Simulation summary

According to TASK on r2SCAN geometries, InAlP₂ in the P-4m2 structure with 6.25% substitution of Al by Zn (6.8×10²⁰ cm⁻³) (ordered alloy, periodic dopants in charge state q = 0, undoped lattice parameters from r2SCAN, w/o SOC) (remark: not checked against measurements) has a shift of the valence band edge on doping (aligned at the host's cores) of 0.090 eV, a spectral weight kept by the valence band edge of 96 %, a share of the valence band edge on Zn of 1.7 %, a shift of the conduction band edge on doping (aligned at the host's cores) of 0.070 eV, a spectral weight kept by the conduction band edge of 99 % and a share of the conduction band edge on Zn of 0.8 %.

According to r2SCAN on HSE06 geometries, Ir on Zn's site in wurtzite ZnO [P63mc] (charge 0, spin 3/2, about C3v symmetry, nucleus: Ir with 4 O at 2.13 to 2.15 Å, part of the defect and with the most spin) has a net spin on the atom (in its Voronoi cell) of 2.213 electrons.

At the r2SCAN+rVV10 level, an α-In2Se3-type monolayer of Ga2Se3 (at -4% biaxial strain, uniform polarization reversal at fixed lattice, starting with the fourfold metal below and sixfold above, s is the path length over all atoms) (remark: not checked against measurements) shows an electrostatic potential step at s = 0.3 Å (vacuum above minus below) of -1.35 V, an electrostatic potential step at s = 0.61 Å (vacuum above minus below) of -1.24 V, an electrostatic potential step at s = 0.92 Å (vacuum above minus below) of -1.06 V, an electrostatic potential step at s = 1.22 Å (vacuum above minus below) of -0.78 V, an electrostatic potential step at s = 1.52 Å (vacuum above minus below) of -0.48 V and an electrostatic potential step at s = 1.8 Å (vacuum above minus below) of -0.20 V.

At the rev-vdW-DF2 level, an ordered monolayer of the alkyne C12H5F17 (R-C≡CH → RCC* + ½ H2, R = 1H,1H,2H,2H-perfluorodecyl) on clean Rh(111) (packing density 2.68 molecules/nm², 1 per supercell) (remark: this kind of calculation missed its lab check; such tilts were far too large) shows a tilt of the tails from the surface normal of 49 degrees.

At the ωB97M-V/SMD//B3LYP-D4 level, the aqueous reaction S(O)2(OH)(OOH) + SiH2(OH)(PH2) → H2SO4 + SiH2(OH)(OPH2) (undissociated molecules at 1 mol/L in pure water, no explicit solvent) (remark: checked against only a few measurements) shows a Gibbs energy of reaction at 25 °C of -421.1 kJ/mol and an electronic energy of reaction of -425.1 kJ/mol.

According to r2SCAN-D4/SMD//B3LYP-D4, the cleavage of the Ga–As bond by HBr in water for the Ga(OH)₂(H₂O)-AsH₂ cluster model of GaAs (3 extra explicit H2O, [preassociated etchant] = 1 M, via initial coordination of the entering group to the metal) (remark: this method missed its lab check; includes the metal's uptake of water; the metal may hold too few waters) has a Gibbs energy of the second intermediate relative to the separated reactants (with the bond whole and a new group other than water on the metal, 25 °C) of -12.8 kJ/mol.

According to LAK with a full core hole on r2SCAN geometries, an O atom (neighbours Ga at 1.79 Å (which has 4 O), In at 2.06 Å (6 O)) in amorphous 2:3:1 indium-gallium-zinc oxide (quenched structure 2, no defects, broadening of 1 eV, energy axis shifted so the ZnO peak matches experiment) (remark: not checked against measurements; a learned potential made the glass) has a peak cross-section of the O K-edge absorption (1st of 3 peaks) of 1.00 Mb, a peak cross-section of the O K-edge absorption (2nd of 3 peaks) of 0.73 Mb and a peak cross-section of the O K-edge absorption (3rd of 3 peaks) of 0.29 Mb.

According to r2SCAN+rVV10, one Bi adatom on H-terminated Ru(0001) with H in every fcc hollow (remark: this method missed its lab check on barriers) has a hopping diffusion barrier in the easiest direction of 0.999 eV.

According to RPBE on r2SCAN geometries, a silver interstitial in Ta₄N₃ [I4/mmm, no. 139] (ordered-vacancy NaCl-type structure) (remark: not checked against measurements) has a solution energy (against bulk Ag) of 6.65 eV.

At the rev-vdW-DF2 level, Al(hfac)I adsorbed on Al/Cu-terminated η2-CuAl(001) (axes b < c < a) (hfac: hexafluoroacetylacetonate) shows a shortest bond from adsorbate Al to surface Cu of 2.35 Å, a shortest bond from adsorbate Al to surface Al of 2.88 Å, a shortest bond from adsorbate O to surface Al of 1.92 Å, a shortest bond from adsorbate C to surface Al of 2.17 Å, a Al-I bond length within the adsorbate of 2.50 Å and a longest Al-O bond length within the adsorbate of 1.89 Å.

At the r2SCAN+rVV10 level, a 2-atom Sn cluster on bare GaAs(110) (unreacted with the surface) (remark: this method missed its lab check) shows an energy of the heaped or upright form less the flat-lying form of 1.36 eV.

At the DFT (PBEsol) level, the band of the antisymmetric Si-O stretch of OH bonded to Si (mixed with the bend of OH bonded to Si; 2 modes per cell) at the reacting site before the step O-H* + HfCl4 → O-HfCl3* + HCl on α-quartz SiO₂(0001) surface with 9.7 geminal silanols/nm² (computational cell 1.4 nm² in area) shows a mean length of the stretching bonds of 1.633 Å.

At the level of a collision-limit estimate on ωB97M-V//PBE0-D3(BJ), the gas-phase reaction Fe(Me-amd)3 → Fe(Me-amd)2 + Me-amd (Me-amd: N,N'-dimethylacetamidinato) (remark: not checked against measurements; a ground state's spin is unsure) shows a log10 of an upper bound on the high-pressure rate constant in s⁻¹ (200 °C) of 0.7.

At the HISS level, Ge_3≡Ge• with added OH near the interface of GeO₂ on Ge(001) (0.8 Å deep in Ge, measured from interface 1) (remark: one site in one model; the site was built around H, so may be tight; a lower structure may be missing; not checked against measurements) shows a passivation reaction energy (negative if exothermic) exchanging atoms with O2 molecules and H2 molecules (Fermi level at mid-gap of Ge) of -3.16 eV and a passivation reaction energy (negative if exothermic) from H2O, releasing 1/2 H2 (Fermi level at mid-gap of Ge) of -0.41 eV.

At the HISS level, a Ga dangling bond (backed by two As and one O) with added Cl near the interface of Al2O3 on Ga-terminated GaAs(001) (distance into GaAs from interface 1: 0.7 Å (upper cation-terminated (001) face of GaAs, Al₂O₃ overlayer)) (remark: one site in one model; the site was built around H, so may be tight; a lower structure may be missing; the passivant also bonds to other atoms; not checked against measurements) shows a binding energy (positive if bound) relative to a free Cl atom (charge 0 before and after) of 3.62 eV, a binding energy (positive if bound) relative to a free Cl atom (Fermi level at the VBM of GaAs) of 2.22 eV, a binding energy (positive if bound) relative to a free Cl atom (Fermi level at mid-gap of GaAs) of 3.03 eV and a binding energy (positive if bound) relative to a free Cl atom (Fermi level at the CBM of GaAs) of 3.26 eV.

At the DFT (PBEsol) level, rutile TiO2 with 1 Mg for Ti and 2 Sb for Ti in 16 formula units (lowest arrangement found, stress-free, space group P1, the ideal rutile cell's axes a ≤ b, single domain at 0 K and fixed strain) (remark: the same calculation in r2SCAN+rVV10 missed its lab check; the rutile cell can't hold a distortion that may lower it; functionals disagree on whether it's polar; the cell is polar, so this may be a frozen ferroelectric's response; undoped rutile TiO2 comes out much too soft) shows a permittivity between fields of ±1 MV/cm (along c) of 303, a polarization induced by 1 MV/cm (along c, in the stiffer sense) of 25.19 μC/cm², an energy density stored at 1 MV/cm (along c, in the stiffer sense) of 6.66 J/cm³, a polarization induced by 1 MV/cm (along c, in the softer sense) of 28.25 μC/cm² and an energy density stored at 1 MV/cm (along c, in the softer sense) of 8.10 J/cm³.

At the r2SCAN on HSE06 geometries level, a sulfur–lithium defect pair (S_O–Li_Ga) in β-Ga₂O₃ [C2/m, no. 12] (charge +1, spin 1/2, on the Ga site with 4 O at a mean 1.84 Å and the O site with 3 Ga at a mean 1.91 Å, about C1 symmetry, nucleus: O with 1 S at 1.59 Å, 1 Ga at 1.94 Å and 1 Li at 1.94 Å, 1.59 Å from the atom with the most spin) (remark: this charge is never the stable one) shows a quadrupole coupling eQVzz/h of ¹⁷O of -10.1 MHz and a net spin on the atom (in its Voronoi cell) of 0.139 electrons.

At the hybrid DFT (HSE06) level, an In vacancy near the In-terminated InP(001)/Al₂O₃ interface (9.4 Å into the InP from interface 2, the lower cation-terminated (001) face of InP against Al2O3, at a site bonded to 4 P, Fermi level at the VBM of InP, against tetragonal In) (remark: one site in one model; a hybrid's energy for a metal is a doubtful reference; not checked against measurements) shows a formation energy (charge -2) of 5.96 eV and a formation energy (charge -3) of 6.97 eV.

According to binary-encounter-Bethe (BEB) theory on G0W0 levels//ωB97X-D3(BJ), gaseous CH2Br (name: bromomethyl radical) (remark: not checked against measurements) has a total electron-impact ionization cross section at 70 eV of 7.14 Å², a total electron-impact ionization cross section at 100 eV of 6.74 Å², a total electron-impact ionization cross section at 200 eV of 5.11 Å², a total electron-impact ionization cross section at 500 eV of 2.89 Å² and a total electron-impact ionization cross section at 1000 eV of 1.73 Å².

At the B3LYP-D4/C-PCM level, the first transition state in the aqueous oxidation of the Ge-Ge bond of Ge(OGeH3)3-GeH3 (a cluster model of germanium under its native oxide) by HO2⁻ (3 further explicit waters, etchant at 1 mol/L, multistep oxidation; at this point: Ge-O forms) shows a Ge-Ge distance (bond to the leaving group) of 2.422 Å, a magnitude of the imaginary frequency of 47 cm-1, a Ge-O distance (forming bond) of 2.645 Å and an angle between the forming bond and the bond to the leaving group of 75 degrees.

At the rev-vdW-DF2 level, the band of the O-H stretch of OH bonded to two Zn (one mode per cell) at the reacting site before the step O-H* + SiH3(NiPr2) → O-SiH3* + HNiPr2 on a-InGaZnO₄ with 6.9 surface OH sites per nm² (computational cell 1.2 nm² in area) (remark: not checked against measurements; one small patch, and a learned potential made the glass) shows an infrared intensity (per cell, field normal to the surface) of 19 km/mol.

According to DFT (r2SCAN), a beryllium–phosphorus defect pair (Beᵢ–P_N) in wurtzite GaN (charge +2, Cs symmetry, local vibrational mode: the 2nd highest of 6) (remark: may lie within the host's longitudinal optical band) has a share of the mode's kinetic energy (on the defect's Be) of 0.49, a share of the mode's kinetic energy (on an N 1.70 Å from the defect's Be, the higher in share of 2 such) of 0.12, a share of the mode's kinetic energy (on an N 1.70 Å from the defect's Be, the lower in share of 2 such) of 0.07 and an angle of the motion from the c axis (for the defect's Be) of 89 degrees.

According to rev-vdW-DF2, the elementary step SiH₃N(CH₃)₂* → SiH₂N(CH₃)₂* + H* at the Co/Si-terminated (110) surface of CoSi₂ (remark: this method missed its lab check; it probably has a faster way to split; DFT didn't follow the whole path) has an energy of the transition state relative to the gas-phase reactant of -0.82 eV.

According to RPBE//rev-vdW-DF2, the elementary step H₂(ads) + F(ads) → HF(ads) + H(ads) on Al/Rh-terminated RhAl(110) at a precoverage of 9.9 F nm⁻² (slab area 1.01 × 10⁻¹⁴ cm² per cell) (remark: not checked against measurements; the surface itself rearranges; it may split as it lands; the layer rearranges into a lower form than its reference; the layer has a lower arrangement that the search missed; the search may have missed a lower arrangement of the layer; may include a further rebuilding of the surface) has a reaction energy (each species adsorbed separately) of 0.03 eV.